{"formula": "Hf3CoNiSi3", "sg": "No. 38", "case": "+1.6% equibiaxial strain in (001)", "xc": "GGA-PBE", "unit-cell edge length a [Å]": 13.05, "cell parameter along the b axis [Å]": 3.891, "lattice parameter c [Å]": 9.746, "crystal density [g/cc]": 9.901, "avg. NN distance r_NN [Å]": 2.470, "shortest Hf–X distance (X in the first shell) [Å]": 2.725}